DFT results

According to PET-OMat-S (machine-learned potential), Zn6S5Te (P3m1) has a stiffness matrix element C44 of 25.44 GPa.